Calculated properties

crystal, symmetry, case, method, remark, isotropic ¹⁷O hyperfine coupling a [MHz], axial ¹⁷O hyperfine coupling b (A∥ = a + 2b) [MHz], quadrupole coupling eQVzz/h of ¹⁷O [MHz], field-gradient asymmetry η, net spin on the atom (in its Voronoi cell) [electrons], net s spin on the atom (in its PAW sphere) [electrons]
hafnium oxide HfO2, Pca21, "Si_Hf-V_O associate, charge -3, spin 1/2, on the O site with 3 Hf at a mean 2.10 Å, about C1 symmetry, nucleus: O with 1 Si at 1.79 Å and 2 Hf at 2.08 to 2.11 Å, 1.79 Å from the atom with the most spin", DFT-HSE06, the electron may be partly the host's own, -26.0, -3.51, -3.18, 0.66, 0.025, 0.003